## HfSiO₄ (amorphous), reaction Hf-O + CH3OH → Hf-OCH3 + H-O of one molecule with one Hf-O bond, at one representative 2.19 Å Hf–O bond, attacked Hf coordinated by 7 O, leaving O by 1 Si and 2 Hf at 87° and 136° to that bond
transition-state theory on r²SCAN+rVV10 results
remark: not checked against measurements; a learned potential made the glass; other bonds change too; the search is unsure in glasses with a metal; includes the molecule's move from another atom, where it may react more easily; the attacked bond doesn't fully break; no tunnelling or back reaction
log10(k/s⁻¹) at 400 °C, with the molecule already next to the bond: -9.3
log10(k/s⁻¹) at 900 °C, with the molecule already next to the bond: -0.2

## Cu(111) (clean surface), C atom (bonded to 2 H, N and C) of intact adsorbed AlH3(NEtMe2), adsorbed at an areal density of 1.14/nm²
r²SCAN ΔSCF on r²SCAN+rVV10 geometries results
remark: not checked against measurements; at best metastable, as a reacted form is lower
initial-state part of the C 1s shift (relative to C bonded to 2 H, N and C in gaseous AlH3(NEtMe2), after adding the adsorbate-free surface's work function): 1.08 eV

## amorphous Ga2O3, O atom (bonded to 3 Ga; 2.60 Å from the defect) at an O vacancy with one H 2.1 Å away (charge -1; as H on metal; the missing O was bonded to 3 Ga; the metals nearest to the vacant site are Ga at 1.4 Å, Ga at 1.6 Å, Ga at 2.2 Å, Ga at 3.2 Å and Ga at 3.6 Å)
LAK on r²SCAN geometries results
remark: such values missed their lab check; a learned potential made the glass; metals trap two of the electrons
¹⁷O quadrupolar coupling constant C_Q: 6.08 MHz

## Mo (Im3̄m, #229), ordered substitutional alloy with Ag occupying 1/16 of the Mo sites, neutral Mo₁₅Ag supercell, space group Pm-3m, uniaxial tension along [100], transverse stresses relaxed
r2SCAN meta-GGA results
interatomic distance for the most elongated Mo–Mo neighbor pair under 0% tensile strain: 3.213 Å
interatomic distance for the most elongated Mo–Mo neighbor pair under 1% tensile strain: 3.250 Å
interatomic distance for the most elongated Mo–Mo neighbor pair under 2.5% tensile strain: 3.305 Å
interatomic distance for the most elongated Mo–Mo neighbor pair under 5% tensile strain: 3.401 Å
interatomic distance for the most elongated Mo–Mo neighbor pair under 7.5% tensile strain: 3.496 Å
interatomic distance for the most elongated Mo–Mo neighbor pair under 10% tensile strain: 3.593 Å